Compound & Symmetry & Functional & Theoretical band gap [eV] \\
\hline
SrPt2GeAl & I-4m2 & DFT (PBEsol) & 0.00 \\